Q: What does DFT-r2SCAN give for Ni impurity at the bcc W Σ7 (321)[-111] symmetric tilt GB (replacing the most tightly squeezed tungsten atom, one solute atom for every 0.94 nm²) (remark: this method missed its lab check)?
A: The segregation energy from a substitutional site in bulk W (negative if bound) is -1.33 eV.